crystal; space group; functional; ε2^inter(0.5 eV); ε2^inter(0.75 eV); ε2^inter(1 eV); ε2^inter(1.25 eV); ε2^inter(1.5 eV); ε2^inter(2 eV)
Mg4NiPd3; R-3m; r²SCAN; 26; 13; 11; 13; 13; 11